Calculated properties

Task: estimate the hybrid DFT (HSE06) result for NbAg4 (space group R-3m).
Answer: volume 17.6 Å³ per atom

Task: estimate the r2SCAN+rVV10+SOC result for ordered Mo3Sn0.5Si0.5 (space group P4/mmm).
Answer: volume 15.6 Å³ per atom

Q: What does PET-OMat-S (machine-learned potential) give for NbNi2 (space group Fd-3m) ((001) plane strained biaxially by -0.8%)?
A: The volume is 12.9 Å³ per atom.

Q: What does DFT (PBEsol) give for HgB2GeO6 (space group R-3)?
A: The volume is 10.1 Å³ per atom.

Task: estimate the SG4 result for Pd6Cu (space group C2/m).
Answer: volume 14.1 Å³ per atom

Task: estimate the hybrid DFT (HSE06) result for TaCr4Al3 (space group P4/mmm).
Answer: volume 14.7 Å³ per atom

Task: estimate the mBEEF result for ordered Si0.25Ge0.75 (space group P-4m2).
Answer: volume 21.8 Å³ per atom

Q: What does MACE-MPA-0 (machine-learned potential) give for BeZnHgSe3 (space group Cm)?
A: The volume is 23.3 Å³ per atom.

Q: What does DFT (PBEsol) give for ZrW2C2 (space group Immm)?
A: The volume is 13.1 Å³ per atom.

Q: What does rVV10 give for C6H8N2O2Se (space group P21/c)?
A: The volume is 9.9 Å³ per atom.

Q: What does DFT (r2SCAN) give for VWB4 (space group Pmmm) (+1% uniaxial strain along [100])?
A: The volume is 8.3 Å³ per atom.

Q: What does EAM (force field) give for Ti4CuAl (space group P4/mmm) ((110) plane strained biaxially by -0.75%)?
A: The volume is 16.6 Å³ per atom.

Task: estimate the OFR2 result for V4Fe5Ga (space group P4/mmm).
Answer: volume 11.5 Å³ per atom

Q: What does hybrid DFT (HSE06) give for Fr3KBr4 (space group Cmmm) (-1.5% strain applied along the [010] axis)?
A: The volume is 48.3 Å³ per atom.

Q: What does DFT (r2SCAN) give for Pb3ZnTe4 (space group R-3m)?
A: The volume is 31.8 Å³ per atom.

Task: estimate the SevenNet-0 (machine-learned potential) result for YCuGa (space group C2/m).
Answer: volume 19.2 Å³ per atom